Computed values

the surface reaction MoCl5* + SiCl3* → MoCl4* + SiCl4* on the mixed Mo/Si-terminated (110) surface of tetragonal MoSi2 was studied in r²SCAN+rVV10//rev-vdW-DF2 (remark: this method puts whole depositions too far uphill), where its ΔrE for separately adsorbed species equals -0.10 eV.
Within r²SCAN+rVV10//rev-vdW-DF2, cleavage of AlHBr2* into AlHBr* + Br* on a D0₂₃ ZrAl3(110) slab terminated by Al (remark: this method puts whole depositions too far uphill) is found to have a ΔrE for separately adsorbed species of 0.17 eV.
The etch step (*Ge)2(*GeI)GeI → the surface without it + GeI2(g) (GeI2 leaving, with its neighbour's I; once the site has reacted with 1 I2) on clean Ge(100) surface in the p(2×2) buckled-dimer reconstruction (surface unit cell of 1.28 nm²) was studied in RPBE//r²SCAN+rVV10 (remark: r2SCAN+rVV10 missed its lab check on desorption; for the first to leave a perfect terrace; its electronic state is in doubt), where its reaction energy with the separated products as the final state equals 2.57 eV.
splitting of RuCl(CO)2* into RuCl(CO)* + CO* on the mixed aluminum/ruthenium-terminated RuAl(110) surface was studied in r²SCAN+rVV10//rev-vdW-DF2 (remark: this method puts whole depositions too far uphill; the slab's lower magnetic state isn't used), where its ΔrE for separately adsorbed species equals -0.02 eV.
Within r²SCAN+rVV10, the ligand transfer O* + NbCl5 → O-NbCl4* + Cl*, which hands Cl to a top Mg atom (originally bonded to 5 O) on unpassivated MgO(100) surface (surface unit cell of 1.41 nm²) (remark: not checked against measurements; the ligand ends on another atom) is found to have a reaction energy from the separated reactants to the product of -1.39 eV.
SiH3CH3(ads) → CH3(ads) + SiH3(ads) on NiSi2(111) (Si termination, Cl precoverage 9.5 nm⁻²) (1.15 nm² surface supercell) was studied in optB88-vdW//rev-vdW-DF2 (remark: not checked against measurements; the surface itself rearranges; the layer rearranges into a higher form than its reference, and a lower one may exist), where its ΔrE for separately adsorbed species equals 1.10 eV.
Within rev-vdW-DF2, the reaction cyclo[CH(SiI3)CHCHCHCH]* → (Cp)* + SiI3* on Si-terminated Mo5Si3(110) (remark: not checked against measurements) is found to have a ΔrE for separately adsorbed species of -0.73 eV.
Within rev-vdW-DF2, the reaction Al(CH3)F* → Al(CH3)* + F* on Al-terminated Ni2Al3(10-11) (remark: this method puts whole depositions too far uphill) is found to have a ΔrE for separately adsorbed species of -0.29 eV.
H2O2* dissociation to 2 OH* on Ir(111) pre-covered with 7.8 Cl atoms/nm² (1.03 nm² surface supercell) was studied in r²SCAN+rVV10//rev-vdW-DF2 (remark: not checked against measurements; the layer rearranges into a higher form than its reference, and a lower one may exist; the search may have missed a lower arrangement of the layer), where its ΔrE for separately adsorbed species equals -1.91 eV.
Within r²SCAN+rVV10//rev-vdW-DF2, the reaction Ni(tmeda)Cl* → Ni(tmeda)* + Cl* on Ni/Si-terminated NiSi(010) (axes b < a < c) (tmeda: tetramethylethylenediamine) (remark: this method puts whole depositions too far uphill) is found to have a ΔrE for separately adsorbed species of -0.84 eV.
SiH4(ad) + F(ad) → SiH3(ad) + HF(ad) on Si-terminated ZrSi2(021), axes chosen so that c < a < b was studied in r²SCAN+rVV10//rev-vdW-DF2 (remark: not checked against measurements), where its ΔrE for separately adsorbed species equals 0.23 eV.
Within rev-vdW-DF2, CH3NCH(a) → CH3N(a) + CH(a) at the Al-terminated NiAl(100) surface (remark: not checked against measurements) is found to have a ΔrE for separately adsorbed species of 0.00 eV.
the surface reaction CH3OH(ads) → CH3(ads) + OH(ads) on CO-covered Ru(0001) (9.8 CO per nm²) (1.02 nm² surface supercell) was studied in RPBE//rev-vdW-DF2 (remark: not checked against measurements), where its ΔrE for separately adsorbed species equals 0.06 eV.
Within HSE06-D3(BJ)//r²SCAN+rVV10, the reaction N-Zr(NEtMe)3* + N2H4 → N-Zr(NEtMe)2(NHNH2)* + HNEtMe (co-reactant's ligand exchange; following N-H* + Zr(NEtMe)4 → N-Zr(NEtMe)3* + HNEtMe; the grafted Zr is bonded to one NH and one NH2 of the surface) on β-Si3N4(0001) with 6.0 NH2 and 6.0 NH per nm² (1.50 nm² cell) (remark: not checked against measurements) is found to have an energy of reaction ΔEr (reactants and products both separated) of 0.30 eV, an E(separated products) − E(separated reactants) at the best site found of -0.41 eV, an energy of reaction with all products still adsorbed, relative to the isolated reactants of 0.23 eV and a gaseous product desorption energy of 0.07 eV.
Within RPBE//rev-vdW-DF2, I scission step SiI2OC(CH3)(CHC(CH3)(O))* → SiIOC(CH3)(CHC(CH3)(O))* + I* on the Co/Si termination of CoSi2(110) (remark: not checked against measurements) is found to have a ΔrE for separately adsorbed species of -0.22 eV.
Ni(CH2CHCH2)* + O* → Ni(CH2CHCH)* + OH* on Ni(111) was studied in r²SCAN+rVV10//rev-vdW-DF2 (remark: this method puts whole depositions too far uphill), where its ΔrE for separately adsorbed species equals -0.14 eV.
Within RPBE//rev-vdW-DF2, the surface reaction Hf(NH3)Cl3(ads) → Hf(HCl)(NH2)Cl2(ads) on HfN(100) with Hf/N termination (remark: this method puts whole depositions too far uphill) is found to have a ΔrE for separately adsorbed species of 1.57 eV.
The reaction Zr-O + H2S → Zr-SH + H-O of one molecule with one Zr-O bond in ZrO2 in non-crystalline form (mean from a sample of 3 typical bonds) was studied in rev-vdW-DF2 on r²SCAN+rVV10 geometries (remark: the same calculation in r2SCAN+rVV10 missed its lab check on reaction energies; a learned potential made the glass; the search is unsure in glasses with a metal; many such bonds gave no path; at some sites the attacked bond doesn't fully break), where its net reaction energy E_rxn (reference: molecule in vacuum and empty glass matrix, negative values favorable) equals 1.29 eV.
Within r²SCAN+rVV10//rev-vdW-DF2, the reaction TiCpCl3* + SiCl3* → TiCpCl2* + SiCl4* on Si/Ti-terminated C54-TiSi2(131) (axes a < b < c) (remark: this method puts whole depositions too far uphill) is found to have a ΔrE for separately adsorbed species of 0.84 eV.
Within rev-vdW-DF2, TaCl(ads) → Ta(ads) + Cl(ads) on Al3Ta(110) (Al termination) with 17.2 Al nm⁻² preadsorbed (1.4 nm² surface supercell) (remark: this method puts whole depositions too far uphill; the surface itself rearranges; an adsorbed state may be short-lived) is found to have a ΔrE for separately adsorbed species of 1.25 eV.
Within r²SCAN on r²SCAN+rVV10 geometries, the reaction Si-O + HBr → Si-Br + H-O of one molecule with one Si-O bond in normal-density amorphous SiO2 generated by bond switching (local geometry of one site selected for a low transition state: Si–O 1.62 Å, Si–O–Si 122°, 4 O nearest neighbours at the attacked Si, 2 Si at the leaving O) (remark: the same calculation in r2SCAN+rVV10 missed its lab check on reaction energies; the glass is a bond-switching model; the attacked bond doesn't fully break) is found to have a net reaction energy E_rxn (reference: molecule in vacuum and empty glass matrix, negative values favorable) of 0.71 eV.
Within PBE0-D3(BJ) on r²SCAN+rVV10 geometries, the reaction P=O + HCl → P(Cl)-OH of one molecule with one P=O bond in phosphosilicate glass with one P to eight Si (modelled as Si32P4O74) (at one 1.45 Å bond picked as typical, with the attacked P bonded to O at 1.45, O at 1.57, O at 1.57 and O at 1.58 Å, and the double bond's O to 1 P) (remark: the same calculation in r2SCAN+rVV10 missed its lab check on reaction energies; the glass is a bond-switching model) is found to have a net reaction energy E_rxn (reference: molecule in vacuum and empty glass matrix, negative values favorable) of 0.79 eV.
Within r²SCAN+rVV10, the reaction Si-O + H2S → Si-SH + H-O of one molecule with one Si-O bond in porous organosilicate glass (SiCOH) with a CH3:Si ratio of 2:3 (Si27C18O45H54 model) (min. found across such bonds) (remark: this method missed its lab check on reaction energies; the glass is a bond-switching model) is found to have a net reaction energy E_rxn (reference: molecule in vacuum and empty glass matrix, negative values favorable) of 0.17 eV.
Within rev-vdW-DF2, HCOOH* decomposition to HCOO* and H* on the (110) face of molybdenum carrying 2.3 acetylacetonate groups per square nanometer (1.75 nm² cell, acac: acetylacetonate) (remark: not checked against measurements; the layer has a lower arrangement that the search missed) is found to have a ΔrE for separately adsorbed species of -1.13 eV.